Computed values

bare rutile-phase SnO₂ (110) substrate, surface O atom (bonded to 3 Sn; 2.6 Å below the surface's top heavy atom; one of 6 alike) by r²SCAN+rVV10 → shortest O–Sn bond 2.02 Å, largest bonded O–Sn distance 2.16 Å